First-principles data

## ordered TiW0.5Mo0.5Si2 (Pmm2, orthorhombic)
MS2 results
electronic density of states near the Fermi level (within about 0.4 eV): 0.404 states/eV per atom

## GeSi5C5Sn (P3m1, trigonal), antimony dopant on a silicon site (site 1 of 5), 1 in 15
GFN1-xTB (tight binding) results
electronic density of states near the Fermi level (within about 0.4 eV): 0.105 states/eV per atom

## Zr2CS MAX phase (P63/mmc), neutral C vacancy, 32-atom cell
rev-vdW-DF2 results
remark: doubtful
electronic density of states near the Fermi level (within about 0.4 eV): 0.348 states/eV per atom

## fluorite-type PtSn2 (Fm-3m), Ga substituting for Sn, 1 in 16
GGA-PBE results
electronic density of states near the Fermi level (within about 0.4 eV): 0.344 states/eV per atom

## Pd2Ni2GeSi3 (Pm)
GGA-PBEsol results
electronic density of states near the Fermi level (within about 0.4 eV): 0.316 states/eV per atom

## C54 titanium disilicide (Fddd, orthorhombic), neutral titanium vacancy, under +2.4% of biaxial strain in the (001) plane, 36-atom cell
r2SCAN meta-GGA results
electronic density of states near the Fermi level (within about 0.4 eV): 0.398 states/eV per atom

## rock-salt yttrium phosphide, lanthanum dopant on an yttrium site, 1 in 16
GGA-PBE results
electronic density of states near the Fermi level (within about 0.4 eV): 0.108 states/eV per atom

## hcp aluminum (P63/mmc, hexagonal)
GGA-PBEsol results
electronic density of states near the Fermi level (within about 0.4 eV): 0.406 states/eV per atom